DFT results

diamond cubic Si (Fd-3m), (111) surface, 15.7 Å film, hydrogen-capped
functional: HSE06@PBE
electron affinity: 3.6 eV